Calculated properties

gaseous NiF(acac), name: (acetylacetonato)fluoronickel
functional: G0W0@ωB97X-D3(BJ)//ωB97X-D3(BJ)
remark: not checked against measurements
negative of the energy of occupied level 31 relative to vacuum, counted from the highest, degenerate levels grouped: 15.9 eV
negative of the energy of occupied level 32 relative to vacuum, counted from the highest, degenerate levels grouped: 16.8 eV
negative of the energy of occupied level 33 relative to vacuum, counted from the highest, degenerate levels grouped: 16.9 eV
negative of the energy of occupied level 34 relative to vacuum, counted from the highest, degenerate levels grouped: 17.2 eV
negative of the energy of occupied level 35 relative to vacuum, counted from the highest, degenerate levels grouped: 17.5 eV
negative of the energy of occupied level 36 relative to vacuum, counted from the highest, degenerate levels grouped: 18.6 eV

gaseous Cu(dmae)2, name: bis(2-dimethylaminoethoxo)copper
functional: G0W0@ωB97X-D3(BJ)//ωB97X-D3(BJ)
remark: not checked against measurements
negative of the energy of occupied level 31 relative to vacuum, counted from the highest, degenerate levels grouped: 14.3 eV
negative of the energy of occupied level 32 relative to vacuum, counted from the highest, degenerate levels grouped: 14.4 eV
negative of the energy of occupied level 33 relative to vacuum, counted from the highest, degenerate levels grouped: 14.7 eV
negative of the energy of occupied level 34 relative to vacuum, counted from the highest, degenerate levels grouped: 14.9 eV
negative of the energy of occupied level 35 relative to vacuum, counted from the highest, degenerate levels grouped: 14.9 eV
negative of the energy of occupied level 36 relative to vacuum, counted from the highest, degenerate levels grouped: 15.8 eV